First-principles data

compound; space group; case; method; E_vac − EF [eV]
Ag4Al; I4/m; (110) face, 13.5 Å film; LDA; 4.5